Calculated properties

- tetragonal RuIr3 (110) surface (P4/mmm, No. 123), thickness t = 5.7 Å: hybrid DFT (HSE06) (remark: doubtful) electronic DOS in a window of about ±0.2 eV centered on the Fermi energy 0.817 states/eV per atom
- monoclinic CrPd2Au6 (100) surface (C2/m, No. 12), thickness t = 11.5 Å: TASK (remark: not the ground state) electronic DOS in a window of about ±0.2 eV centered on the Fermi energy 0.337 states/eV per atom, degree of spin polarisation around E_F 28.80 %, maximum site-projected spin moment 4.005 μB
- tetragonal ordered Ta0.2Nb0.8Ru (101) surface (P4/m, No. 83), thickness t = 11.2 Å: hybrid DFT (HSE06) electronic DOS in a window of about ±0.2 eV centered on the Fermi energy 0.479 states/eV per atom
- orthorhombic Ti5Cu (Cmmm, No. 65): TM electronic DOS in a window of about ±0.2 eV centered on the Fermi energy 1.465 states/eV per atom
- SrIr2Si2, (100) film, ~8 Å thick, indexed on the ordered crystal's axes, outermost Ir replaced by Ru: DFT-PBEsol electronic DOS in a window of about ±0.2 eV centered on the Fermi energy 0.499 states/eV per atom
- FeRh4Si2 (R-3m), (0001) surface, 13.3 Å film: DFT (r2SCAN) electronic DOS in a window of about ±0.2 eV centered on the Fermi energy 0.477 states/eV per atom, degree of spin polarisation around E_F -35.99 %, maximum site-projected spin moment 3.307 μB
- monoclinic CoAu3Cu2Sn6 (100) surface (C2/m, No. 12), thickness t = 19.4 Å: hybrid DFT (HSE06) electronic DOS in a window of about ±0.2 eV centered on the Fermi energy 0.356 states/eV per atom
- orthorhombic AgCu6 (110) surface (Immm, No. 71), thickness t = 6.3 Å: r2SCAN+SOC electronic DOS in a window of about ±0.2 eV centered on the Fermi energy 0.328 states/eV per atom
- YbHg3 (P63/mmc), (0001) surface, 9.9 Å film: mBEEF electronic DOS in a window of about ±0.2 eV centered on the Fermi energy 0.545 states/eV per atom
- tetragonal Zr2CrZn (110) surface (P4/mmm, No. 123), thickness t = 11.5 Å: hybrid DFT (HSE06) electronic DOS in a window of about ±0.2 eV centered on the Fermi energy 0.509 states/eV per atom, degree of spin polarisation around E_F -30.00 %, maximum site-projected spin moment 3.686 μB
- BaInP, (100) film, ~8 Å thick, indexed on the ordered crystal's axes, outermost Ba replaced by Sr: hybrid DFT (HSE06) (remark: doubtful) electronic DOS in a window of about ±0.2 eV centered on the Fermi energy 0.227 states/eV per atom
- Zr2Ni3Sn2 (R3m), (11-20) surface, 10.9 Å film: HISS electronic DOS in a window of about ±0.2 eV centered on the Fermi energy 0.253 states/eV per atom
- tetragonal SrPdCuGe2 (I-4m2, No. 119): DFT (r2SCAN) electronic DOS in a window of about ±0.2 eV centered on the Fermi energy 0.452 states/eV per atom
- rock-salt ThN (Fm-3m), (001) surface, 10.2 Å film: hybrid DFT (HSE06) electronic DOS in a window of about ±0.2 eV centered on the Fermi energy 0.361 states/eV per atom
- In2AuCoSb2, (11-20) film, ~9 Å thick, indexed on the ordered crystal's axes, outermost In replaced by Ga: DFT-PBEsol electronic DOS in a window of about ±0.2 eV centered on the Fermi energy 0.550 states/eV per atom
- In5As2Sb3 (R-3m): hybrid DFT (HSE06) electronic DOS in a window of about ±0.2 eV centered on the Fermi energy 0.472 states/eV per atom
- tetragonal Sc5Ru4Au (110) surface (P4/mmm, No. 123), thickness t = 4.5 Å: DFT (r2SCAN) (remark: doubtful) electronic DOS in a window of about ±0.2 eV centered on the Fermi energy 0.647 states/eV per atom
- orthorhombic Mg2Zn3Ga4 (110) surface (Fmmm, No. 69), thickness t = 8.8 Å: HISS (remark: doubtful: the cells may differ in a second way, such as a distortion that only some of them made, so their differences needn't come from the stated change) electronic DOS in a window of about ±0.2 eV centered on the Fermi energy 0.255 states/eV per atom
- hexagonal Au2In3 (P6_3/mmc, No. 194): DFT (r2SCAN) electronic DOS in a window of about ±0.2 eV centered on the Fermi energy 0.349 states/eV per atom
- tetragonal Ni8Sb (001) surface (I4/mmm, No. 139), thickness t = 5.4 Å: MVS (remark: doubtful) electronic DOS in a window of about ±0.2 eV centered on the Fermi energy 1.542 states/eV per atom, degree of spin polarisation around E_F -80.69 %
- tetragonal MgNbPt2 (110) surface (P4/mmm, No. 123), thickness t = 10.1 Å: DFT (r2SCAN) electronic DOS in a window of about ±0.2 eV centered on the Fermi energy 0.579 states/eV per atom
- tetragonal Ta3W2Ru (110) surface (P4/mmm, No. 123), thickness t = 4.5 Å: r2SCAN+SOC (remark: doubtful) electronic DOS in a window of about ±0.2 eV centered on the Fermi energy 1.102 states/eV per atom
- tetragonal Y5PtZn4 (P4/mmm, No. 123): DFT (r2SCAN) electronic DOS in a window of about ±0.2 eV centered on the Fermi energy 0.753 states/eV per atom
- orthorhombic W7Ag (010) surface (Cmmm, No. 65), thickness t = 6.6 Å: DFT-PBEsol electronic DOS in a window of about ±0.2 eV centered on the Fermi energy 0.840 states/eV per atom
- tetragonal Y5SnSe4 (100) surface (I4/m, No. 87), thickness t = 18.3 Å: DFT-PBEsol (remark: doubtful) electronic DOS in a window of about ±0.2 eV centered on the Fermi energy 0.375 states/eV per atom
- Y4SiSe3 (I4/mmm), (100) surface, 14.3 Å film: r2SCAN+SOC electronic DOS in a window of about ±0.2 eV centered on the Fermi energy 0.381 states/eV per atom
- Sr4Cu2Al3 (C2/m), (010) surface, 8.0 Å film: DFT (r2SCAN) electronic DOS in a window of about ±0.2 eV centered on the Fermi energy 0.614 states/eV per atom
- hexagonal Zr4InSiC2 (11-20) surface (P-6m2, No. 187), thickness t = 8.3 Å: DFT-PBEsol electronic DOS in a window of about ±0.2 eV centered on the Fermi energy 0.666 states/eV per atom
- tetragonal Ta2Cr (001) surface (I4/mmm, No. 139), thickness t = 4.8 Å: hybrid DFT (HSE06) electronic DOS in a window of about ±0.2 eV centered on the Fermi energy 0.539 states/eV per atom
- rhombohedral silver indium selenide (R3m, No. 160): DFT-PBEsol electronic DOS in a window of about ±0.2 eV centered on the Fermi energy 0.181 states/eV per atom, average electron speed at the Fermi level 2.845 10⁵ m/s
- orthorhombic Pd2PtSn2 (100) surface (Cmc2_1, No. 36), thickness t = 8.6 Å: DFT-PBEsol electronic DOS in a window of about ±0.2 eV centered on the Fermi energy 0.502 states/eV per atom
- InB4Sb5 (Imm2): DFT (r2SCAN) electronic DOS in a window of about ±0.2 eV centered on the Fermi energy 0.071 states/eV per atom